| crystal | symmetry | system | functional | remark | result |
|---|---|---|---|---|---|
| non-crystalline In–Ga–Zn oxide with [In]:[Ga]:[Zn] = 3:2:1 | - | O atom (bonded to 2 In and 1 Ga at 1.87 to 2.37 Å), quenched, defect-free, sample ID 6 | r2SCAN meta-GGA | such values missed their lab check; a learned potential made the glass | quadrupole coupling C_Q of ¹⁷O 4.12 MHz; field-gradient asymmetry η 0.21 |
| amorphous Ga-Zn-O with Ga:Zn = 1:5 | - | O atom (bonded to 2 Ga and 1 Zn; 2.77 Å from the defect) (the higher in coupling of 2 such) at an O vacancy holding two H (charge 0; as two H on metals; the missing O was bonded to 1 Ga and 3 Zn; nearest metals Zn at 1.6 Å, Ga at 2.0 Å, Zn at 2.2 Å, Zn at 2.3 Å and Ga at 3.3 Å) | HSE06 on r2SCAN geometries | such values missed their lab check; a learned potential made the glass | quadrupole coupling C_Q of ¹⁷O 5.39 MHz |
| Si(100)-2×1 saturated with one NH2 and one H per dimer (NH2 groups aligned on one side of the row) | - | band of the Si-H stretch of SiH bonded to three Si (one mode per cell) at the reacting site after the step N-H* + Hf(NEtMe)4 → N-Hf(NEtMe)3* + HNEtMe, A_cell = 1.2 nm² | GGA-PBEsol | not checked against measurements; the product may have lower forms; rough, from few k-points | infrared intensity (per cell, summed over both in-plane directions) 26 km/mol |
| OH⁻(aq) cleaving the Ge-Ge bond of GeH-Ge at a corner of a ten-atom germanium cluster capped with H modelling a (111) surface | - | 3 more waters included explicitly, 1 mol dm⁻³ etchant, proceeds directly with no adduct | ωB97M-V/SMD//B3LYP-D4 | this method missed its lab check; ωB97M-V's barriers for Ge and SiGe are far above those from measured etch rates | gas-phase electronic part of the Gibbs energy barrier at 25 °C -26.4 kJ/mol; continuum solvation part of the Gibbs energy barrier at 25 °C 98.4 kJ/mol; zero-point part of the Gibbs energy barrier at 25 °C -2.9 kJ/mol; thermal enthalpy part of the Gibbs energy barrier at 25 °C -1.2 kJ/mol; entropic (-TΔS) part of the Gibbs energy barrier at 25 °C 58.5 kJ/mol |
| wurtzite beryllium oxide | P63mc | Bi at the Be position | HSE06 hybrid DFT | - | distance from the Bi atom to its nearest neighbour, O (charge -3) 2.14 Å; displacement of the Bi atom from the lattice site (charge -3) 0.31 Å; distance from the Bi atom to its nearest neighbour, O (charge -5) 2.51 Å; displacement of the Bi atom from the lattice site (charge -5) 0.05 Å |
| Na/TiN(100) (single adatom, bare surface) | - | - | transition-state theory on r2SCAN+rVV10 | this method missed its lab check on barriers; the program warned about an electronic state | rate per path of hopping in the easiest direction (25 °C) 1.2e+10 s⁻¹; rate per path of hopping in the easiest direction (100 °C) 3.3e+10 s⁻¹ |
| amorphous Ga-Zn-O with Ga:Zn = 5:1 | - | O atom (bonded to 3 Ga and 1 Zn at 1.96 to 2.06 Å), quenched, defect-free, sample ID 4 | r2SCAN meta-GGA | such values missed their lab check; a learned potential made the glass | quadrupole coupling C_Q of ¹⁷O -2.76 MHz; field-gradient asymmetry η 0.27 |
| gas-phase dissociative electron attachment e⁻ + MnCp(CO)2(NH3) → MnCp(CO)(NH3)⁻ (as loosely held pieces) + CO | - | - | ωB97M-V//ωB97X-D3(BJ) | not checked against measurements; the double hybrid and the other functionals disagree; spin-contaminated | thermochemical threshold energy at 0 K 1.14 eV |